| crystal | system | method | remark | ground-state QTAIM charge of Co [e] | final-state partial charge on Co from Bader analysis, including the charge of the core hole [e] | local spin moment m$_{s}$(Co) in the ground state [Bohr magnetons] | Co atomic spin moment (core-hole state) [Bohr magnetons] |
|---|---|---|---|---|---|---|---|
| Co(0001) (clean surface) | surface Co atom (bonded to 9 Co, and to C and Al of the adsorbate; 0.1 Å above the adsorbate-free surface's top heavy atom) beside intact adsorbed AlMe2Cl, at a coverage of 1.19/nm² | r2SCAN on r2SCAN+rVV10 geometries | partly dissociated, with a bond stretched by over 18%; at best metastable, as a reacted form is lower | -0.22 | -0.22 | 1.50 | 0.34 |